Calculated properties

HfTiSi2 (P21/m), +2.4% (001) biaxial strain, out-of-plane dimension fixed by DFT-r2SCAN -> density of states within about 0.2 eV of the Fermi energy 0.267 states/eV per atom, average of the two in-plane principal stresses (tension taken as positive) 8.177 GPa
SbVAs2Br2 (P-6m2) by DFT-PBE -> density of states within about 0.2 eV of the Fermi energy 0.425 states/eV per atom, spin polarization near the Fermi level 25.05 %, highest spin magnetic moment among all atomic sites 0.747 Bohr magnetons
FeNi3CuAl3 (P4mm) by SCAN -> density of states within about 0.2 eV of the Fermi energy 0.445 states/eV per atom
HfZrN2 (P-6m2) by DFT-r2SCAN -> density of states within about 0.2 eV of the Fermi energy 0.740 states/eV per atom, average electron speed at the Fermi level 3.083 10⁵ m/s
CoFe (Cmmm), at 8 GPa by DFT-PBE -> density of states within about 0.2 eV of the Fermi energy 0.770 states/eV per atom, average electron speed at the Fermi level 4.064 10⁵ m/s, spin polarization near the Fermi level -58.38 %, highest spin magnetic moment among all atomic sites 2.616 Bohr magnetons; vs experiment: CoFe (Pm-3m) at ambient pressure: ordered moment = 2.9 μB (for Fe, ordered alloy, neutron diffraction and magnetometer)
Ag2CoMnO4 (I-4m2) by PBE+U -> density of states within about 0.2 eV of the Fermi energy 0.475 states/eV per atom, spin polarization near the Fermi level -38.37 %, highest spin magnetic moment among all atomic sites 4.029 Bohr magnetons
BaAl2SnO6 (P4/mmm) by MS2 -> density of states within about 0.2 eV of the Fermi energy 0.149 states/eV per atom
NbSe2, two-dimensional structure, lattice fixed to that of NbS2 by DFT-PBE -> density of states within about 0.2 eV of the Fermi energy 0.909 states/eV per atom
Nb3Al5 (Pmmm) by DFT-PBEsol -> density of states within about 0.2 eV of the Fermi energy 0.518 states/eV per atom
InGaAsSb (R3m) by r2SCAN+D3(BJ) -> density of states within about 0.2 eV of the Fermi energy 0.068 states/eV per atom
SnP (P-3m1) by DFT-PBEsol -> density of states within about 0.2 eV of the Fermi energy 0.226 states/eV per atom, average electron speed at the Fermi level 4.945 10⁵ m/s, relative energy vs. the I4mm polymorph 63.91 meV atom⁻¹
Mn2NiCuSb2 (R3m), +0.8% [0001] uniaxial strain by DFT-PBE -> density of states within about 0.2 eV of the Fermi energy 0.342 states/eV per atom, spin polarization near the Fermi level 5.65 %, highest spin magnetic moment among all atomic sites 3.991 Bohr magnetons